Calculated properties

HSE06 ΔSCF on r²SCAN+rVV10 geometries predicts that a Cl atom (bonded to Al; accepting an H bond from O; one of 2 alike) of intact adsorbed AlMeCl2 on silanol-terminated SiO2 (α-cristobalite, (101) face) with 4.9 single ≡Si–OH sites per nm² (θ = 0.61 nm⁻²) (remark: its lab check passed, but had no case like this) has a Cl 2p3/2 core-electron binding energy (CEBE) from the adsorbate-free substrate's vacuum level on a scale anchored to one measured line of 204.78 eV.
r²SCAN gives Cl on Se's site next to P on Se's site in 2H-WSe2 (P63/mmc) (2H polytype, at the measured lattice, charge 0, atom: W with 1 P at 2.43 Å, 1 Cl at 2.47 Å and 4 Se at 2.51 to 2.54 Å, 2.4 Å from the defect) a ground-state q_Bader(W) of 1.08 e and a shift in the QTAIM atomic charge of W from its value in the defect-free crystal of 0.00 e.
HSE06 predicts that an O vacancy with added H near the interface of amorphous Al2O3 on β-Ga2O3(-201) (in the amorphous Al2O3, 1.1 Å away from interface 1) (remark: one site in one model; not checked against measurements) has a binding energy (positive if bound) relative to interstitial H 5.3 Å into the amorphous Al2O3 (Fermi level at the CBM of β-Ga2O3) of 0.73 eV.
rev-vdW-DF2 predicts that an adlayer of acac on Ru/Si-terminated CsCl-type RuSi(110) (1.7 nm² cell, acac: acetylacetonate) has a work function of the adsorbate-covered surface at 0.6 per nm² of 4.46 eV, a q_Bader per adsorbate (average, 0.6 nm⁻²) of -0.94 e, a work function of the adsorbate-covered surface at 1.2 per nm² of 3.99 eV, a q_Bader per adsorbate (average, 1.2 nm⁻²) of -0.98 e, a work function of the adsorbate-covered surface at 1.8 per nm² of 4.07 eV and a q_Bader per adsorbate (average, 1.8 nm⁻²) of -1.40 e.